Simulation summary

According to r2SCAN meta-GGA, CuNa2CsO2 (I4/mmm, No. 139) has an average κ_L at 300 K of 2.050 W/(m K), a lattice thermal conductivity perpendicular to the c axis at 300 K of 2.441 W/(m K), a κ_L,c(300 K) of 1.269 W/(m K) and an average κ_L at 300 K (isotopically pure) of 2.054 W/(m K).
At the optB86b-vdW level, ordered In0.8Ga0.2P (I-4, No. 82) shows a harmonic mean of the directional hole effective masses of 0.130 m₀.